Computed values

Task: estimate the PET-OMat-S+D3(BJ) (machine-learned potential) result for In5AsSb4 (Imm2).
Answer: bulk modulus 43 GPa